Calculated properties

low-density a-InGaZnO4 model with ρ = 4.75 g·cm⁻³, O atom (bonded to 1 In, 1 Ga and 1 Zn; 2.75 Å from the defect) at interstitial H (charge -1; as a hydroxyl; nearest metals Zn at 2.6 Å, In at 2.7 Å, Ga at 2.7 Å, Zn at 2.8 Å and Ga at 2.9 Å); r2SCAN (remark: such values missed their lab check; a learned potential made the glass; metals trap two of the electrons, and in HSE06 such forms are almost never as stable as charge +1; includes a lasting rearrangement of the glass); ¹⁷O quadrupolar coupling constant C_Q 4.40 MHz; EFG asymmetry parameter η 0.70